DFT results

## HfNiGe (F4̄3m, cubic), (001) biaxial strain, ε∥ = +2%, ε⊥ = 0
DFT (PBEsol) results
lowest optical phonon frequency at Γ (imaginary shown as negative): 181.0 1/cm

## Cd3Mg2S4Se (R3m)
PET-OMat-S (machine-learned potential) results
lowest optical phonon frequency at Γ (imaginary shown as negative): 29.80 1/cm

## NbReS₄, 2D sheet
DFT (PBE) results
lowest optical phonon frequency at Γ (imaginary shown as negative): 145.1 1/cm

## polar orthorhombic ZrO₂
DFT (PBE) results
lowest optical phonon frequency at Γ (imaginary shown as negative): 116.4 1/cm
mean electronic dielectric constant ε∞: 5.456
static refractive index n(0) averaged over directions: 2.336
experimental value: ZrO2 (phase not stated): refractive index = 2.19; ZrO2 (tetragonal, P42/nmc): electronic permittivity = 4.9 (average over directions)

## Ga2TeSe (P63mc), +1.5% biaxial strain in the (0001) plane
PBE+D3(BJ) results
lowest optical phonon frequency at Γ (imaginary shown as negative): 22.00 1/cm

## Sc4YN5 (I4/mmm)
r2SCAN meta-GGA results
lowest optical phonon frequency at Γ (imaginary shown as negative): 111.6 1/cm

## Ga₅ScN₆ (Cm, monoclinic)
GFN1-xTB (tight binding) results
lowest optical phonon frequency at Γ (imaginary shown as negative): 73.54 1/cm

## TiBiFe₂O₆ (R3, rhombohedral)
PET-OMat-S (machine-learned potential) results
lowest optical phonon frequency at Γ (imaginary shown as negative): 110.2 1/cm

## Hg2BeTe3 (P3m1)
MACE-MPA-0 (machine-learned potential) results
lowest optical phonon frequency at Γ (imaginary shown as negative): 21.42 1/cm

## VS₂ (P3̄m1, trigonal), cell parameters taken from HfS₂
PBE+D3(BJ) results
lowest optical phonon frequency at Γ (imaginary shown as negative): -187.3 1/cm

## Ga₂CO (R3̄m, rhombohedral)
MACE-MPA-0 (machine-learned potential) results
lowest optical phonon frequency at Γ (imaginary shown as negative): -227.9 1/cm

## Pb₂ZrTiO₆ (Pmm2, orthorhombic)
MACE-MPA-0+D3(BJ) (machine-learned potential) results
lowest optical phonon frequency at Γ (imaginary shown as negative): 17.76 1/cm

## Ru₂Co₃Si₁₀ (R3̄m, rhombohedral)
PET-OMat-S (machine-learned potential) results
lowest optical phonon frequency at Γ (imaginary shown as negative): 61.35 1/cm

## TaHfC₂ (P4/mmm, tetragonal)
DFT (PBE) results
lowest optical phonon frequency at Γ (imaginary shown as negative): 157.7 1/cm

## Cu₃PS₃ (R3c, rhombohedral)
PET-OMat-S (machine-learned potential) results
lowest optical phonon frequency at Γ (imaginary shown as negative): 22.38 1/cm

## W₃Ta₃PtAg (Pmmm, orthorhombic)
PET-MAD-S 1.6 (machine-learned potential) results
lowest optical phonon frequency at Γ (imaginary shown as negative): 58.73 1/cm

## YHfZr₃AlN₂ (P3m1, trigonal)
SevenNet-0 (machine-learned potential) results
lowest optical phonon frequency at Γ (imaginary shown as negative): 40.95 1/cm

## CdZnSeTe (P3m1, trigonal), +2.4% strain along [112̄0], no Poisson relaxation
PET-OMAD-S (machine-learned potential) results
lowest optical phonon frequency at Γ (imaginary shown as negative): 36.98 1/cm

## CuPt-ordered InGaP2 (R3m), +1.5% uniaxial strain along [0001], other dimensions held
PET-OMat-S (machine-learned potential) results
lowest optical phonon frequency at Γ (imaginary shown as negative): 61.03 1/cm

## Zr₂WTaSi₄ (Pm, monoclinic)
SevenNet-0 (machine-learned potential) results
lowest optical phonon frequency at Γ (imaginary shown as negative): 85.38 1/cm

## SnS₂, 2D sheet
DFT (PBEsol) results
lowest optical phonon frequency at Γ (imaginary shown as negative): 193.8 1/cm

## C11b Hf₂Cu, biaxial ε∥ = +0.8%, (001) plane
SevenNet-l3i5 (machine-learned potential) results
lowest optical phonon frequency at Γ (imaginary shown as negative): 95.51 1/cm

## ordered GaP₀.₅As₀.₅ (R3m, rhombohedral), cell parameters taken from In₂PAs
PET-OMat-S (machine-learned potential) results
lowest optical phonon frequency at Γ (imaginary shown as negative): 74.20 1/cm

## ordered Zr₀.₅Ti₀.₅S₂ (P3̄m1, trigonal), biaxial ε∥ = +3%, (0001) plane
DFT-LDA results
lowest optical phonon frequency at Γ (imaginary shown as negative): -51.10 1/cm

## ZnTiI6 (R-3)
PET-MAD-S 1.6 (machine-learned potential) results
lowest optical phonon frequency at Γ (imaginary shown as negative): -49.66 1/cm

## ThGeS (I4/mmm, tetragonal)
DFT (PBEsol) results
lowest optical phonon frequency at Γ (imaginary shown as negative): 72.68 1/cm

## anti-CdCl2-type Cs2O (R-3m), +2.4% biaxial strain in the (0001) plane, other dimensions held
DFT (PBEsol) results
lowest optical phonon frequency at Γ (imaginary shown as negative): 49.04 1/cm
mean electronic dielectric constant ε∞: 4.467
static refractive index n(0) averaged over directions: 2.114

## TiW (Pm-3m), -1.2% uniaxial strain along [111]
r2SCAN meta-GGA results
lowest optical phonon frequency at Γ (imaginary shown as negative): 247.7 1/cm

## LiAlO₂ (R3̄m, rhombohedral)
DFT (PBE) results
lowest optical phonon frequency at Γ (imaginary shown as negative): -221.9 1/cm
mean electronic dielectric constant ε∞: 3.029
static refractive index n(0) averaged over directions: 1.740
double refraction (ne − no): -0.087
experimental value: LiAlO2 (orthorhombic, Pna21): refractive index = 1.615 (at 589 nm, greatest principal value)

## t-Te
PBE+D3(BJ) results
lowest optical phonon frequency at Γ (imaginary shown as negative): 82.85 1/cm

## CuPt-ordered In₀.₅Ga₀.₅Sb (R3m, rhombohedral)
r2SCAN meta-GGA results
lowest optical phonon frequency at Γ (imaginary shown as negative): 43.88 1/cm

## chalcopyrite CuGaSe₂, at 3 GPa
PET-OMat-S (machine-learned potential) results
lowest optical phonon frequency at Γ (imaginary shown as negative): 53.48 1/cm